Calculated properties

HSE06 hybrid DFT run on alpha-Al2O3 (R-3c), Ge on Al's site next to a vacancy of O, charge -2, spin 1/2, about C1 symmetry, nucleus: Al with 5 O at 1.84 to 2.03 Å, 2.68 Å from the atom with the most spin (remark: the isotropic part lacks core polarization) finished: principal ²⁷Al hyperfine value (smallest in size) = 63.9 MHz, principal ²⁷Al hyperfine value (middle in size) = 64.0 MHz, principal ²⁷Al hyperfine value (largest in size) = 80.6 MHz